Simulation summary

CuS3Sr2 [Immm, No. 71], fixed Ba2CuS3 cell by DFT (PBEsol) (remark: without LO-TO splitting) => top optical phonon 279 cm-1